DFT results

Q: What does r²SCAN shifted to the HSE06 gap give for BaTaBF₁₀ (space group P2/c, monoclinic)?
A: The n (λ = 589 nm, E at 9° to a) is 1.43, the 589 nm refractive index along an indicatrix axis inclined at 4° to b is 1.43 and the index of refraction at 589 nm almost perpendicular to the ab-plane is 1.44.

Q: What does r²SCAN+U shifted to the HSE06 gap give for Mo₃KFr₂F₁₂ (space group R3̄m, rhombohedral)?
A: The ordinary index n_o at 589 nm (E ⊥ c) is 1.57 and the refractive index n_c at 589 nm is 1.61.

Task: estimate the r²SCAN+U shifted to the HSE06 gap result for CrTbO₄ (space group I4₁22, tetragonal).
Answer: ordinary index n_o at 589 nm (E ⊥ c) 2.43 and refractive index n_c at 589 nm 2.61

Task: estimate the r²SCAN+rVV10 shifted to the HSE06 gap result for C₂₁H₁₅ClO (space group Cc, monoclinic).
Answer: refractive index at 589 nm for light polarized along b 1.63, index of refraction at 589 nm almost perpendicular to the ab-plane 1.97 and n (λ = 589 nm, E at 9° to a) 2.68

Task: estimate the r²SCAN+rVV10 shifted to the HSE06 gap result for UY₂Cs₂Te₆ (space group C2/m, monoclinic).
Answer: index of refraction at 589 nm for light polarized perpendicular to the ab-plane 2.41, n (λ = 589 nm, E at 40° to a) 2.77 and 589 nm refractive index along an indicatrix axis inclined at 40° to b 2.81

Task: estimate the r²SCAN+rVV10 shifted to the HSE06 gap result for AlHgTeI (space group P3m1, trigonal).
Answer: ordinary index n_o at 589 nm (E ⊥ c) 2.66 and refractive index n_c at 589 nm 2.78

Q: What does r²SCAN shifted to the HSE06 gap give for BaVS3 (space group Cc)?
A: The refractive index at 589 nm for light polarized almost perpendicular to the bc plane is 2.79, the refractive index at 589 nm for light polarized along b is 3.10 and the RI at 589 nm (4° from the c axis) is 3.24.

Q: What does r²SCAN shifted to the HSE06 gap give for Co₅Nb₄Sb₅ (space group I4̄, tetragonal)?
A: The ordinary index n_o at 589 nm (E ⊥ c) is 6.02 and the refractive index n_c at 589 nm is 5.93.

Task: estimate the r²SCAN+rVV10 shifted to the HSE06 gap result for InAuSe₂ (space group P4̄2₁m, tetragonal).
Answer: ordinary index n_o at 589 nm (E ⊥ c) 3.02 and refractive index n_c at 589 nm 3.13

Task: estimate the r²SCAN+rVV10 shifted to the HSE06 gap result for NaIn2AlCl6 (space group P-3m1).
Answer: ordinary index n_o at 589 nm (E ⊥ c) 1.97 and refractive index n_c at 589 nm 1.91

Q: What does r²SCAN+U shifted to the HSE06 gap give for Mo₂VCsO₈ (space group P3̄m1, trigonal)?
A: The ordinary index n_o at 589 nm (E ⊥ c) is 1.96 and the refractive index n_c at 589 nm is 1.92.

Task: estimate the r²SCAN+rVV10 shifted to the HSE06 gap result for SnZnTl₂Te₄ (space group I4̄2m, tetragonal).
Answer: ordinary index n_o at 589 nm (E ⊥ c) 4.13 and refractive index n_c at 589 nm 5.35

Task: estimate the r²SCAN+rVV10 shifted to the HSE06 gap result for Bi₂CdCs₄ (space group R3̄m, rhombohedral).
Answer: ordinary index n_o at 589 nm (E ⊥ c) 2.80 and refractive index n_c at 589 nm 4.88

Task: estimate the r²SCAN+rVV10 shifted to the HSE06 gap result for C₁₆H₁₂AgClN₂O₄S (space group P1̄, triclinic).
Answer: 589 nm refractive index along an indicatrix axis inclined at 31° to b 1.75, n (λ = 589 nm, E at 5° to a) 1.87 and index of refraction at 589 nm almost perpendicular to the ab-plane 2.03

Task: estimate the r²SCAN+rVV10 shifted to the HSE06 gap result for NaKCsAs (space group P3̄m1, trigonal).
Answer: ordinary index n_o at 589 nm (E ⊥ c) 2.91 and refractive index n_c at 589 nm 2.98

Q: What does r²SCAN shifted to the HSE06 gap give for MgPb₂O₅ (space group Cmcm, orthorhombic)?
A: The a-axis refractive index at 589 nm is 2.48, the refractive index at 589 nm for light polarized along b is 2.43 and the refractive index n_c at 589 nm is 2.51.